Computed values

amorphous In-Ga-Zn oxide (In:Ga:Zn = 5:1:3), Zn atom (bonded to 4 O; to 5 O without the defect; 2.36 Å from the defect) at an O vacancy holding one H (charge +1; as H on metal; the missing O was bonded to 2 In and 2 Zn; nearest metals In at 1.9 Å, Zn at 2.0 Å, Zn at 2.4 Å, In at 2.6 Å and Ga at 3.5 Å) by HSE06 on r2SCAN geometries (remark: such values missed their lab check; a learned potential made the glass) -> quadrupole coupling C_Q of ⁶⁷Zn -19.7 MHz
amorphous Ga-Zn mixed oxide with a molar Ga-to-Zn ratio of 1:2, Zn atom (bonded to 4 O; 2.34 Å from the defect) at interstitial H (charge +1; as a hydroxyl; nearest metals Zn at 2.3 Å, Zn at 2.4 Å, Ga at 2.6 Å, Zn at 2.7 Å and Zn at 3.1 Å) by r²SCAN (remark: such values missed their lab check; a learned potential made the glass; includes a lasting rearrangement of the glass) -> quadrupole coupling C_Q of ⁶⁷Zn 21.1 MHz, field-gradient asymmetry η 0.79
amorphous In-Zn mixed oxide with a molar In-to-Zn ratio of 1:3, Zn atom (bonded to 4 O; 3.51 Å from the defect) at an O vacancy holding two H (charge 0; as two H on metals; the missing O was bonded to 3 In and 1 Zn; nearest metals In at 1.7 Å, Zn at 2.3 Å, In at 2.4 Å, In at 2.7 Å and In at 3.6 Å) by LAK on r2SCAN geometries (remark: such values missed their lab check; a learned potential made the glass) -> quadrupole coupling C_Q of ⁶⁷Zn -12.6 MHz
amorphous In-Zn oxide (In:Zn = 1:2), Zn atom (bonded to 4 O; 2.62 Å from the defect) at interstitial H (charge -1; as a hydroxyl; nearest metals Zn at 2.5 Å, Zn at 2.6 Å, Zn at 2.6 Å, In at 2.7 Å and In at 2.7 Å) by LAK on r2SCAN geometries (remark: such values missed their lab check; a learned potential made the glass; it may ionize in a larger cell; metals trap two of the electrons, and in HSE06 such forms are almost never as stable as charge +1; includes a lasting rearrangement of the glass) -> quadrupole coupling C_Q of ⁶⁷Zn 19.1 MHz
amorphous 4:1:1 indium-gallium-zinc oxide, Zn atom (neighbours O at 1.98, 1.98, 2.03 and 2.05 Å; nearest metal Zn at 3.04 Å; 2.46 Å from the defect) at an O vacancy (charge +2; the missing O was bonded to 3 In and 2 Zn; nearest metals In at 2.3 Å, Zn at 2.5 Å, In at 2.5 Å, Zn at 2.5 Å and In at 2.6 Å) by LAK on r2SCAN geometries (remark: such values missed their lab check; a learned potential made the glass; includes a lasting rearrangement of the glass) -> quadrupole coupling C_Q of ⁶⁷Zn 17.6 MHz, field-gradient asymmetry η 0.63
amorphous Ga-Zn oxide (Ga:Zn = 1:1), Zn atom (neighbours O at 1.86, 1.92, 2.05 and 2.28 Å; nearest metal Ga at 2.73 Å; 1.53 Å from the defect) at an O vacancy (charge +2; the missing O was bonded to 2 Ga and 1 Zn; nearest metals Zn at 1.5 Å, Ga at 2.1 Å, Ga at 2.9 Å, Zn at 3.1 Å and Ga at 3.3 Å) by r²SCAN (remark: such values missed their lab check; a learned potential made the glass; includes a lasting rearrangement of the glass; the sign means little, as η is near 1) -> quadrupole coupling C_Q of ⁶⁷Zn 34.6 MHz, field-gradient asymmetry η 0.90
amorphous In-Ga-Zn oxide (In:Ga:Zn = 1:1:2), Zn atom (bonded to 3 O; to 4 O without the defect; 2.51 Å from the defect) at an O vacancy holding one H (charge +1; as H on metal; the missing O was bonded to 1 Ga and 2 Zn; nearest metals Ga at 1.9 Å, Zn at 1.9 Å, Zn at 2.5 Å, Ga at 3.3 Å and Zn at 3.4 Å) by r²SCAN (remark: such values missed their lab check; a learned potential made the glass) -> quadrupole coupling C_Q of ⁶⁷Zn 51.3 MHz, field-gradient asymmetry η 0.59
amorphous Ga-Zn oxide (Ga:Zn = 2:1), Zn atom (bonded to 4 O; to 5 O without the defect; 2.52 Å from the defect) at an O vacancy (charge 0; the missing O was bonded to 2 Ga and 2 Zn; nearest metals Ga at 1.6 Å, Ga at 1.8 Å, Zn at 2.5 Å, Zn at 2.6 Å and Zn at 2.8 Å) by HSE06 on r2SCAN geometries (remark: such values missed their lab check; a learned potential made the glass; the sign means little, as η is near 1) -> quadrupole coupling C_Q of ⁶⁷Zn -27.8 MHz